First-principles data

[r2SCAN] Sc at the Σ5 (310)[001] symmetric tilt grain boundary in bcc Mo, substituting for Mo, 1.27 solute atoms per nm²: d_min(Sc-Mo) = 2.71 Å, Bader charge of the Sc solute = 1.39 e, expansion normal to the boundary relative to the clean boundary = 0.04 Å